Calculated properties

Calculations on a surface O atom (bonded to Si, and to O of the adsorbate; 0.5 Å below the adsorbate-free surface's top heavy atom) beside adsorbed atomic O on dried non-crystalline SiO2 with strained, surface-exposed Si and free OH at an areal density of 1.4 nm⁻² (adsorption density 0.69 nm⁻²) with r2SCAN ΔSCF on r2SCAN+rVV10 geometries (remark: its lab check passed, but had no case like this; one small patch, and a learned potential made the glass; the surface is metastable, as it has a lower form; a bond of the surface opens; less sure, as electrons probably drifted into a level that the hole pulls down) yield a core-level O 1s binding energy (from the vacuum level of the adsorbate-free surface, calibrated to one measured line) of 539.46 eV, a core-level O 1s binding-energy shift (relative to the substrate's own line) of 1.30 eV and a final-state (screening) part of the O 1s shift (relative to the substrate's own line) of -0.29 eV.